3C-SiC in F-43m, Al on Si's site next to B on C's site, 3C polytype, charge -1, spin 1/2, about C3v symmetry, nucleus: Si with 4 C at 1.87 to 1.89 Å, 4.66 Å from the atom with the most spin, mean of 3 alike
functional: HSE06
remark: the isotropic part lacks core polarization
smallest-magnitude principal value of the ²⁹Si hyperfine tensor: -3.73 MHz
²⁹Si principal hyperfine coupling constant (intermediate in magnitude): -3.97 MHz
²⁹Si HF tensor principal value A_ii (largest in magnitude): -7.34 MHz

α-quartz SiO2 in P3221, Be on Si's site, charge -1, spin 1/2, about C1 symmetry, nucleus: Si with 4 O at 1.61 Å, 4.25 Å from the atom with the most spin
functional: HSE06
remark: the isotropic part lacks core polarization
smallest-magnitude principal value of the ²⁹Si hyperfine tensor: -1.60 MHz
²⁹Si principal hyperfine coupling constant (intermediate in magnitude): -1.62 MHz
²⁹Si HF tensor principal value A_ii (largest in magnitude): -2.71 MHz